OH/H-terminated Si(100)-(2×1) (one of each per dimer, all OH on the same side of the dimer row), C atom (in a molecule with no bond to the surface; bonded to 2 H, C and S) of intact adsorbed HexSH, coverage = 0.85/nm2
functional: r²SCAN+rVV10
remark: the surface is metastable, as it has a lower form
r(C-H): 1.09 angstrom
length of the C–C bond: 1.52 angstrom
r(C-S): 1.83 angstrom
z − z(top heavy atom of the adsorbate-free surface): 2.8 angstrom

Cl substituted on the Ni sublattice at the Si-terminated NiSi2(111) ‖ Si-terminated 3C-SiC(111) coincidence interface, 1 solute per 1.13 nm², 9:13 surface unit cell match, twist angle 13.9°, SiC strain 2.9% and 2.9%
functional: PBEsol
remark: the same calculation in r2SCAN missed its lab check; an idealized interface, with no sites tried inside the SiC; the conductor would break within itself first
change in ideal work of separation per segregant atom, Rice-Wang thermodynamic model, segregant on the NiSi2 fracture surface (negative if embrittling): -2.60 eV

hydroxylated monoclinic (-111) HfO2 with surface densities of 2.3 × 10¹⁴ cm⁻² terminal OH, 2.3 × 10¹⁴ cm⁻² bridging OH and 2.3 × 10¹⁴ cm⁻² H2O, F atom (bonded to Hf of the surface; accepting an H bond from O) of reacted NF3 (split into FNO (with O from the slab, with no bond to the surface) and 2 × F (on Hf)), coverage = 0.76/nm2
functional: PBEsol ΔSCF on r²SCAN+rVV10 geometries
remark: not checked against measurements; other products may be lower
F 1s binding energy shift relative to F bonded to N in gas-phase NF3: -5.66 eV

surface reaction Si2Cl6(a) → 2 SiCl3(a) on Si-terminated NbSi2 (10-12) precovered with 13.7 F per square nanometre, supercell area of 1.53 nm²
functional: RPBE//rev-vdW-DF2
remark: the barrier may be too high, as the path starts above the reactants' lowest state; the surface itself rearranges; the layer rearranges into a higher form than its reference, and a lower one may exist; may include a further rebuilding of the surface; no saddle, and the path may rise further
maximum energy along the proposed reaction path, relative to the gas-phase reactant: 3.86 eV

gaseous Fe(CO)3(PF3), name: tricarbonyl(trifluorophosphine)iron
functional: ωB97M-V//ωB97X-D3(BJ)
remark: not checked against measurements; far from the other functionals; a ground state's spin is unsure
vertical ionization energy: 8.05 eV

the aqueous cleavage of the Ge-Ge bond of GeH2(OH)-GeH3 (a cluster model of germanium) by NH2O⁻, 3 further explicit waters, etchant at 1 mol/L, associative path
functional: ωB97M-V/C-PCM//B3LYP-D4
remark: this method missed its lab check; no saddle was found, so a constrained structure stands in for it
ΔG‡(TS1) vs. separated reactants (Ge–O formation, 25 °C): 34.8 kJ mol⁻¹

rutile germanium(IV) oxide, Ru_Ge center, charge 0, spin 1, about D2h symmetry, nucleus: Ge with 6 O at 1.86 to 1.92 Å, 2.91 Å from the atom with the most spin, mean of 2 alike
functional: PBEsol on HSE06 geometries
remark: the isotropic part lacks core polarization
isotropic ⁷³Ge hyperfine constant: 4.58 MHz
anisotropic ⁷³Ge hyperfine coupling constant b (A∥ = a + 2b): 0.08 MHz

elementary reaction MoCl5(ads) + SiI3(ads) → MoCl4(ads) + SiClI3(ads) on Mo/Si-terminated tetr-MoSi2(110)
functional: harmonic transition-state theory on rev-vdW-DF2
remark: this method missed its lab check on barriers
log10 of the forward rate coefficient in s⁻¹ per surface site at 200 °C, for unit coverages of the reactants: 1.7
log10 of the forward rate coefficient in s⁻¹ per surface site at 300 °C, for unit coverages of the reactants: 3.6
log10 of the forward rate coefficient in s⁻¹ per surface site at 400 °C, for unit coverages of the reactants: 5.0
log10 of the reverse rate coefficient in s⁻¹ per surface site at 300 °C, for unit coverages of the reacting species: 3.4

unmodified ZrN (100) surface, ordered monolayer of the carboxylic acid C19H38O2 (R-COOH → RCOO* + ½ H2, R = octadecyl)
functional: r²SCAN+rVV10 on rev-vdW-DF2 geometries
remark: not checked against measurements; a small difference, which magnifies errors
ΔE per added molecule (3.18 → 3.82 molecules/nm², ΔE < 0 favorable): -5.0 eV
ΔE per added molecule (3.82 → 4.77 molecules/nm², ΔE < 0 favorable): -4.3 eV

gaseous CoCp(vtms), name: (cyclopentadienyl)(vinyltrimethylsilane)cobalt
functional: G0W0@ωB97X-D3(BJ)//ωB97X-D3(BJ)
remark: not checked against measurements
EB of occupied level 37 (numbered from the HOMO, degenerate levels grouped): 22.7 eV
EB of occupied level 38 (numbered from the HOMO, degenerate levels grouped): 23.9 eV
EB of occupied level 39 (numbered from the HOMO, degenerate levels grouped): 26.6 eV

InAs (F-43m), in shear on (111) along [-1-12], other stresses relaxed
functional: PBEsol
remark: not checked against measurements
engineering shear strain at peak shear stress: 30 %

α-Al2O3 (R-3c), Y on Al's site next to a vacancy of O, net spin 1 μB at charge +1 and 0 μB at charge 0
functional: r2SCAN
remark: such values missed their lab check
luminescence band width at 0 K for capture of an electron by the defect with charge +1: 0.73 eV
PL band width W(0 K) for hole capture by the 0 state: 0.75 eV

amorphous gallium zinc oxide with an atomic Ga:Zn ratio of 1:1, O atom (bonded to 3 Ga; 3.06 Å from the defect) at an O vacancy with one H 2.8 Å away (charge -1; as H on metal; the missing O was bonded to 2 Ga and 1 Zn; the metals nearest to the vacant site are Ga at 1.5 Å, Zn at 1.9 Å, Ga at 2.1 Å, Zn at 3.3 Å and Ga at 3.4 Å)
functional: HSE06 on r²SCAN geometries
remark: such values missed their lab check; a learned potential made the glass; metals trap two of the electrons; the sign means little, as η is near 1
¹⁷O C_Q: -4.96 MHz

R-type H-WTe2 homobilayer with AbA BcB registry, stacking sequence read from the bottom up, capital letters denote anions
functional: rev-vdW-DF2 with spin-orbit coupling
remark: not checked against measurements
VB edge position at K relative to E_vac on the upper side: -4.635 eV
layer 1 character of the valence-band maximum (bottom layer = 1): 2 %
layer 2 character of the valence-band maximum (bottom layer = 1): 98 %
conduction band minimum at 0.60 of the way along Γ–K relative to the top vacuum level: -3.912 eV
layer-projected weight of the conduction band minimum (CBM) on layer 1 from the bottom: 63 %
layer-projected weight of the conduction band minimum (CBM) on layer 2 from the bottom: 37 %

Ga2O3 in the amorphous phase, Ga atom (bonded to 5 O; to 6 O without the defect; 3.03 Å from the defect) at interstitial H (charge -1; as a hydroxyl; nearest metals Ga at 2.4 Å, Ga at 2.5 Å, Ga at 2.6 Å, Ga at 2.6 Å and Ga at 2.9 Å)
functional: r2SCAN
remark: not checked against measurements; a learned potential made the glass; metals trap two of the electrons; includes a lasting rearrangement of the glass; without the cell's charged background, about 0.2 eV higher per unit of positive charge; with the core hole its sign may differ
initial-state Ga 1s core-level shift (CLS) from the mean Ga binding energy in the defect-free film: -0.42 eV
Ga 1s binding energy shift without final-state effects, relative to the same atom in the absence of the defect: 0.19 eV

gaseous InCl2(NSi2H6), name: dichloro(disilylamido)indium
functional: binary-encounter-Bethe (BEB) theory on G0W0 levels//ωB97X-D3(BJ)
remark: not checked against measurements
incident electron energy at maximum ionization cross section: 69 eV

Ru(0001) surface step N2H4(a) → NH2NH(a) + H(a) (1.9 MeCp/nm² preadsorbed), supercell area of 1.59 nm²
functional: harmonic transition-state theory on r²SCAN+rVV10//rev-vdW-DF2
remark: the same calculation in rev-vdW-DF2 missed its lab check on clean surfaces' barriers; any barrier to entering the layer is left out
decadic logarithm of the reactive sticking coefficient at 300 °C in the absence of blocking by the layer: 0.0

H-covered AlN(0001) surface, reaction InCH3(g) + H* → InH(CH3)* (insertion in a surface bond) at a surface Al atom, H adatoms at 0.75 per surface atom, 1.00 nm² cell
functional: r²SCAN+rVV10
remark: other bonds change too
ZPE contribution to the overall reaction energy, from the separated reactants to the product: 0.07 eV

aqueous conversion of [Y(C6H4O7)(H2O)5]⁻ (dodecahedral, singlet, ligand bound by 1 alcohol O and 2 carboxyl O) to [Y(C6H5O7)(OH)(H2O)4]⁻ (dodecahedral, singlet, ligand bound by 1 alcohol OH and 2 carboxyl O, protonated at coordinated alcohol O), balanced by liquid water; ligand, in any protonation state: citrate
functional: r²SCAN-D4/SMD//B3LYP-D4 with no outer waters
remark: not checked against measurements
change in standard Gibbs free energy at 25 °C: -2.0 kJ mol⁻¹

one Hf atom on a free-standing 1H-MoTe2 monolayer with a top-bottom Te vacancy pair at the closest possible separation
functional: r²SCAN+rVV10
remark: this method missed its lab check; at its deepest site the atom has taken the place of one Mo, which it pushed off
E_bind at the most favourable binding site, free-atom reference, positive when bound: 6.55 eV
E_f at the lowest-energy site (μ_Hf = bulk Hf): 0.14 eV
energy of the lowest-energy site referenced to the adatom on the pristine sheet: -4.41 eV

reaction [In(C2H8N2)2(H2O)2]³⁺ + C2H8N2 ⇌ [In(C2H8N2)3]³⁺ + 2 H2O in aqueous solution, ligand, in any protonation state: ethylenediamine
functional: LC-ωPBE-D3(BJ)/SMD//B3LYP-D4 with no outer waters
remark: the same calculation in ωB97M-V/SMD missed its lab check; the method's mean absolute error on like measurements is 10.4 log units
log10 of the association constant at 25 °C: 15.2

vacancy-compensated ZrO2:Al (space group Pca21, 6.25 at.% Al on a cation basis, 1.56% of O sites empty, dopants filling neighboring cation planes ⊥ c in turn), homogeneous switching, Pca2_1 → Pbcm → Pca2_1 with O crossing the cation planes, stress-free Zr30Al2O63 cell
functional: HSE06 on r²SCAN+rVV10 geometries
remark: not checked against measurements
barrier height for polarization switching: 135.1 meV per formula unit

TaIr (No. 51)
functional: r²SCAN + spin-orbit coupling
remark: not checked against measurements; the lattice has imaginary phonons at 295 K in one or more functionals
ballistic conductance per unit area across the (111) plane: 0.938 ×10¹⁵ S/m²
direction-averaged specific Sharvin conductance: 0.794 ×10¹⁵ S/m²

zincblende gallium monophosphide, Hf_Ga center, charge 0, spin 1/2, about D2 symmetry, nucleus: P with 4 Ga at 2.35 to 2.36 Å, 5.99 Å from the atom with the most spin, mean of 4 alike
functional: HSE06
Voronoi atomic spin population ρ: 0.006 electrons
spin-up minus spin-down p occupation in the atom's PAW sphere: 0.002 electrons